First-principles data

## antimony telluride, Te recoil, tetradymite structure, primary knock-on atom coordinated by 3 Sb, 140-atom simulation cell at 0 K with the r2SCAN+rVV10 lattice, recoil roughly antiparallel to one bond (about 3° off), 86° from the nearest bond direction, 122° from [0001], straight-line path passing 1.2 Å from the Te atom 3.7 Å ahead, single 11.9 eV recoil event
r²SCAN molecular dynamics results
time to peak potential energy: 210.5 fs
PKA displacement magnitude Δr at maximum E_pot: 3.70 Å
minimum Sb–Sb pair separation r_min attained in the simulation box: 3.62 Å
closest approach between any antimony atom and any tellurium atom in the cell: 2.50 Å
minimum Te–Te pair separation r_min attained in the simulation box: 2.19 Å

## silica, Si recoil, α-quartz structure, PKA coordinated by 4 O, 180-atom supercell, T = 0 K, recoil direction ~3° from [0001] and 42° from the direction to a bonded neighbor, impact parameter 0.9 Å to the O atom 4.3 Å ahead, single trajectory at a PKA energy of 46.9 eV
r²SCAN molecular dynamics results
time to peak potential energy: 73.8 fs
PKA displacement magnitude Δr at maximum E_pot: 5.61 Å
minimum O–O pair separation r_min attained in the simulation box: 1.32 Å
closest approach between any oxygen atom and any silicon atom in the cell: 1.26 Å
minimum Si–Si pair separation r_min attained in the simulation box: 1.83 Å

## disilicon dinitride oxide, Si recoil, sinoite structure, c < b < a, PKA with 3 N and 1 O nearest neighbours, 200 atoms at 0 K, launch direction [-0.32 1 -0.84] lying 36° from the nearest bond, closest pass 1.0 Å to the O atom 3.6 Å ahead, a single trajectory at a recoil energy of 61.6 eV
r²SCAN molecular dynamics results
time to peak potential energy: 73.6 fs
PKA displacement magnitude Δr at maximum E_pot: 4.71 Å
minimum N–N pair separation r_min attained in the simulation box: 1.32 Å
closest approach between any nitrogen atom and any oxygen atom in the cell: 2.04 Å
closest approach between any nitrogen atom and any silicon atom in the cell: 1.24 Å
minimum O–O pair separation r_min attained in the simulation box: 2.25 Å